Q: What does DFT-HSE06 give for the neutral point defect He(i) in K3Cu3P2 in #166 (32-atom cell)?
A: The calculated largest spacing between adjacent energy levels near the Fermi level is 2.094 eV and the calculated HOMO-LUMO energy gap ΔE_HL is 2.094 eV.

Q: What does PET-MAD-S 1.6 (machine-learned potential) give for Tl2HgSe2 in Pbam?
A: The V/N is 31.4 A^3/atom.

Q: What does DFT-r2SCAN give for S substituting for C in Cr23C6 in Fm-3m (1 in 6)?
A: The DOS near E_F (about ±0.4 eV) is 0.831 states/eV per atom.

Q: What does PET-OMAD-S (machine-learned potential) give for the point defect Sc(Zr) in Zr2Co in #140 (1 in 16)?
A: The energy of substitution is 0.07 eV.

Q: What does DFT-r2SCAN give for the neutral point defect O(i) in Hf8C4N3 in #12 (30-atom cell)?
A: The largest host-atom relaxation distance is 0.030 Å.

Task: estimate the r²SCAN+SOC result for the (010) surface of MgIrP in P21/c (7.7 Å film).
Answer: DOS near E_F (about ±0.2 eV) 0.373 states/eV per atom

Q: What does DFT-HSE06 give for the neutral point defect V(Y) (site 2 of 2) in ordered YSc2.5In0.5N4 in #160 (48-atom cell) (remark: doubtful: the moment doesn't fit the electron count, so bands are partly filled on this k-mesh)?
A: The calculated largest spacing between adjacent energy levels near the Fermi level is 1.292 eV, the calculated HOMO-LUMO energy gap ΔE_HL is 0.000 eV, the cell spin magnetic moment is 2 Bohr magnetons and the largest atomic spin magnetic moment is 0.462 Bohr magnetons.

Task: estimate the optB88-vdW result for a sheet of Hf2PtS3Se3 in Cm (1 layer).
Answer: ionisation energy 5.89 eV

Q: What does DFT-PBEsol give for the neutral point defect Co(La) in MgLa2YCo in #123 (30-atom cell, from the pure elements)?
A: The formation energy E_f is 1.97 eV.

Task: estimate the DFT-r2SCAN result for Al2InSi3C3N3 in #157.
Answer: V/N 11.1 A^3/atom

Q: What does rMS-RPBEl give for Sr5SSe4 in I4/mmm (remark: doubtful: it includes the strain energy of another functional's geometry)?
A: The formation energy per atom is -2.08 eV/atom.

Q: What does HISS give for Pd2AgSn4 in #166 (remark: doubtful)?
A: The DOS near E_F (about ±0.2 eV) is 0.309 states/eV per atom.

Task: estimate the DFT-HSE06 result for the point defect Sr(Rb) (16-fold site) in Rb4Au2O in #2 (1 in 20).
Answer: calculated largest spacing between adjacent energy levels near the Fermi level 1.360 eV and calculated HOMO-LUMO energy gap ΔE_HL 0.000 eV

Q: What does WC give for Ba2ZrSnO6 in Fm-3m?
A: The V/N is 14.5 A^3/atom.

Q: What does DFT-r2SCAN give for the point defect Ni(Pt) (10-fold site) in Pt8Al21 in #88 (1 in 16)?
A: The DOS near E_F (about ±0.4 eV) is 0.196 states/eV per atom.

Task: estimate the DFT-PBEsol result for the point defect Ga(B) in NaBH4 in #137 (1 in 8).
Answer: energy of substitution 2.00 eV